| crystal | symmetry | case | method | remark | surface energy [J m⁻²] |
|---|---|---|---|---|---|
| CsAs2Te4 | P1 | (011) surface | r2SCAN+rVV10 | - | 0.23 |
| rock-salt lead telluride(110) surface | - | - | r2SCAN+rVV10 | - | 0.44 |
| Nb4Co4Si7 | I4/mmm | (310) surface, no spin | r²SCAN | - | 2.52 |
| RaYInO4(110) surface | Pca2_1 | - | r²SCAN | perhaps lowered by a distortion | 0.86 |
| MgAl2Te4(211) surface | I-4 | - | r²SCAN | - | 0.45 |
| La4O4S3(101) surface | Amm2 | - | r²SCAN | - | 0.75 |
| Na2EuGeS4(101) surface | I-42m | - | r²SCAN | perhaps lowered by a distortion | 0.46 |
| LaZn5 | P6/mmm | (21-31) surface | r²SCAN | - | 1.15 |
| Mg2SiO4 (magnesium orthosilicate) | P-3m1 | (11-21) surface | r²SCAN | perhaps lowered by a distortion | 1.70 |
| Sc3SbTe3(100) surface | Pm-3m | - | r2SCAN+rVV10 | - | 0.56 |
| Ba2Cu3Sn5(021) surface | Ibam | - | r²SCAN | - | 0.64 |
| Tb2TeS2(013) surface | Pnma | - | r²SCAN | - | 0.54 |
| SrRh6As4(10-11) surface | P-6m2 | - | r²SCAN | - | 1.24 |
| Cs2Rb2O(120) surface | Pbam | - | r2SCAN+rVV10 | - | 0.15 |
| Al7BN8 | Cm | (001) surface | r²SCAN | - | 2.00 |
| La3ZnO(150) surface | Cmcm | - | r²SCAN | - | 0.86 |
| galena (lead sulfide) | Fm-3m | (100) surface | r²SCAN | - | 0.25 |
| RhCuB | Fdd2 | (011) surface | r²SCAN | - | 1.95 |
| Ag4(SeO4)Te | P213 | (110) surface | r²SCAN | perhaps lowered by a distortion | 0.47 |
| PaSc(10-11) surface | P-6m2 | - | r2SCAN+rVV10 | - | 1.68 |
| BaMg5Al2(010) surface | Immm | - | r²SCAN | - | 0.73 |
| Ca4CoNi2C5(001) surface | C2/m | - | r2SCAN+rVV10 | - | 1.06 |
| Tl2Cu2SnTe4(100) surface | Fmm2 | - | r2SCAN+rVV10 | perhaps lowered by a distortion | 0.34 |
| CaCu6In6(112) surface | Immm | - | r²SCAN | - | 0.96 |
| Fe4Co3 | R-3m | (11-20) surface | r²SCAN | - | 2.56 |
| orthorhombic copper zinc silicon sulfide(010) surface | - | - | r2SCAN+rVV10 | - | 0.44 |
| In2SnSe(111) surface | I-42d | - | r2SCAN+rVV10 | - | 0.58 |
| Nb13Pd3(0001) surface | R-3m | - | r²SCAN | - | 2.45 |
| TaMo4(112) surface | I4/mmm | - | r²SCAN | - | 3.27 |
| Ta3Ru4Cu | Pmmm | (010) surface | r²SCAN | - | 2.65 |
| Bi3FeO7(100) surface | P2_1 | - | r2SCAN+U | - | 0.61 |
| Cu2BeSiTe4 | I-4 | (110) surface | r²SCAN | - | 0.55 |